Calculated properties

* HfN (Fm-3m), randomly placed Cu atoms on Hf sites, 2.9 per 100 lattice sites, or 6% of the Hf sites, atoms at rest, averaged over directions: PBEsol + Kubo-Greenwood (remark: over 15% unsure, as the sampled cells differ) ρ_res 14.6 μΩ·cm, residual resistivity per unit defect concentration 5.1 μΩ cm per % of sites
* Ta72Al18N10 as a non-crystalline solid, melt-quenched, frozen ions: PBEsol + Kubo-Greenwood (remark: the same calculation in r2SCAN missed its lab check on glasses; a learned potential made the glass) residual dc resistivity 160 μΩ·cm
* CuAl2 (I4/mcm, tetragonal), random substitution of aluminum by hafnium, mean over directions with stationary atoms, defect-to-lattice-site ratio 11.9:100, or 18% of the aluminum positions: PBEsol + Kubo-Greenwood ρ_res 97.5 μΩ·cm, residual resistivity per unit defect concentration 8.2 μΩ cm per % of sites
* Mo45Si30O25 as a non-crystalline solid, melt-quenched, frozen ions: PBEsol + Kubo-Greenwood (remark: the same calculation in r2SCAN missed its lab check on glasses; its elements have begun to separate, so it may depend on the cell's size; a learned potential made the glass) residual dc resistivity 278 μΩ·cm
* amorphous Ti36Si54C10, melt-quenched, atoms at rest: PBEsol + Kubo-Greenwood (remark: the same calculation in r2SCAN missed its lab check on glasses; glasses richer in Si come out far too low; some light atoms bonded to each other; a learned potential made the glass) residual dc resistivity 182 μΩ·cm
* VSi2 (P6222, hexagonal), O atoms randomly occupying interstitial sites, 12.2 for every 100 sites of the host lattice, starting from ferromagnetic order, stationary atoms, mean over transport directions, conductivities of both spins summed: LDA + Kubo-Greenwood on PBEsol geometries (remark: not checked against measurements; spin mixing could raise it; the true value may be far higher, owing to localization; the host has few or slow carriers, so it may be off severalfold; the interstitials may not be on their most stable site; another site could change it twofold or more) ρ_res 306 μΩ·cm, residual resistivity per unit defect concentration 25 μΩ cm per % of sites
* ZrN (Fm-3m), randomly placed W atoms on Zr sites, 2.9 per 100 lattice sites, or 6% of the Zr sites, atoms at rest, averaged over directions: r2SCAN + Kubo-Greenwood on PBEsol geometries ρ_res 20.3 μΩ·cm, residual resistivity per unit defect concentration 7.0 μΩ cm per % of sites
* Mo3Si (Pm-3n, cubic), O atoms randomly occupying interstitial sites, 3.1 defects per 100 lattice sites, static lattice, directionally averaged: LDA + Kubo-Greenwood on PBEsol geometries (remark: not checked against measurements; the interstitials may not be on their most stable site; another site could change it twofold or more) ρ_res 43.5 μΩ·cm, residual resistivity per unit defect concentration 14 μΩ cm per % of sites
* NiAl (Pm-3m, cubic), random substitution of aluminum by niobium, 2.8 defects per 100 total sites or 6% of Al sites, initial moments parallel, no phonons, isotropic average, spin-up and spin-down conductivities summed: r2SCAN + Kubo-Greenwood on PBEsol geometries (remark: spin mixing could raise it; this functional tends to overestimate metals' moments) ρ_res 36.3 μΩ·cm, residual resistivity per unit defect concentration 13 μΩ cm per % of sites
* Mo (Im-3m, cubic), random substitution of molybdenum by indium, 12.0 defects per 100 lattice sites, static lattice, directionally averaged: r2SCAN + Kubo-Greenwood on PBEsol geometries ρ_res 92.3 μΩ·cm, residual resistivity per unit defect concentration 7.7 μΩ cm per % of sites
* Ir (Fm-3m, cubic), random substitution of iridium by titanium, 2.9 defects per 100 lattice sites, static lattice, directionally averaged: r2SCAN + Kubo-Greenwood on PBEsol geometries (remark: spin-orbit coupling, which is left out, would probably raise it) ρ_res 8.8 μΩ·cm, residual resistivity per unit defect concentration 3.1 μΩ cm per % of sites
* NiSi (Pnma, orthorhombic), random substitution of silicon by chlorine, mean over directions with stationary atoms, defect-to-lattice-site ratio 12.0:100, or 24% of the silicon positions: LDA + Kubo-Greenwood on PBEsol geometries (remark: a cell changed shape, which a film might not allow) ρ_res 189 μΩ·cm, residual resistivity per unit defect concentration 16 μΩ cm per % of sites
* IrAl (Pm-3m, cubic), random substitution of aluminum by magnesium, mean over directions with stationary atoms, defect-to-lattice-site ratio 25.0:100, or 50% of the aluminum positions: LDA + Kubo-Greenwood on PBEsol geometries (remark: the extrapolation to zero broadening is over 20% unsure; unreliable and perhaps mostly an artifact, as the method gives even the perfect crystal a sizable resistivity; spin-orbit coupling, which is left out, would probably raise it) ρ_res 5.7 μΩ·cm, residual resistivity per unit defect concentration 0.23 μΩ cm per % of sites
* Al3Sc (Pm-3m, cubic), random substitution of aluminum by zinc, mean over directions with stationary atoms, defect-to-lattice-site ratio 2.9:100, or 4% of the aluminum positions: LDA + Kubo-Greenwood on PBEsol geometries (remark: the extrapolation to zero broadening is over 20% unsure) ρ_res 2.8 μΩ·cm, residual resistivity per unit defect concentration 0.97 μΩ cm per % of sites
* Ta (Im-3m, cubic), random substitution of tantalum by niobium, 6.0 defects per 100 lattice sites, static lattice, directionally averaged: PBEsol + Kubo-Greenwood (remark: spin-orbit coupling, which is left out, would probably raise it) ρ_res 0.91 μΩ·cm, residual resistivity per unit defect concentration 0.15 μΩ cm per % of sites
* Ru (P63/mmc, hexagonal), random substitution of ruthenium by copper, 12.0 defects per 100 lattice sites, static lattice, directionally averaged: LDA + Kubo-Greenwood on PBEsol geometries ρ_res 48.2 μΩ·cm, residual resistivity per unit defect concentration 4.0 μΩ cm per % of sites